Crystal & Space group & Case & Method & Remark & DOS within ~0.4 eV of E$_{F}$ [states/eV per atom] \\
\hline
Y$_{2}$C$_{2}$IBr & - & nanosheet & vdW-DF2 & - & 0.258 \\
WMo2ReSe8 & Imm2 & P substituting for Se (site 3 of 4), 12.5% P & r²SCAN+SOC & doubtful: the average over energy may be far from the value at the Fermi level itself, and can even change the other way & 0.335 \\